Calculated properties

Compound	Space group	Case	Theory	Remark	Result	measured
InGa3BBi5	R3m	-	r2SCAN	-	energy of formation 0.2 eV per atom	-
Ti4Mg3	I4/mmm	-	EAM (force field)	-	elastic constant C44 39.83 GPa; Poisson's ratio (Hill average) 0.344; longitudinal speed of sound in a polycrystal 5.998 km/s; transverse speed of sound in a polycrystal 2.923 km/s; elastic Debye temperature 361.3 K	-
Sc4PtNi2Al	R-3m	-1.5% biaxial strain in the (0001) plane	SG4	-	volume 17 Å³ per atom	-
HfNiGa	P-62m	uniaxially strained by +1% along [0001]	WC	-	computed band gap 0.0 eV	-
Sr4MgZn3Ge4	Imm2	-	SevenNet-0 (machine-learned potential)	without LO-TO splitting	top optical phonon 251 cm⁻¹	-
HfZrTi2Se8	-	2D form	TASK	-	electron affinity 5.2 eV	-
BaMgF4	Cmcm	+2% uniaxial strain along [010]	HSE06	-	lattice constant a 4.160 Å; lattice constant b 14.82 Å; lattice constant c 5.734 Å; density 4.466 g/cm³; mean distance to the nearest neighbour 2.084 Å; shortest distance from Ba to its first shell of neighbours 2.615 Å	unstrained BaMgF4 (orthorhombic, Cmc21): density 4.539 g/cm³ (293 K, X-ray density)
Pb2BiNbO6	R3	-	r2SCAN+rVV10	-	hole mass (harmonic mean over directions) 0.661 m_e	-